First-principles data

Within r²SCAN, CaY2BeO5 (space group Pnma) is found to have a net moment of 0.0 μB per atom.

Within r²SCAN, YNi4Zn8 (space group I4/mmm) is found to have a net moment of 0.0 μB per atom.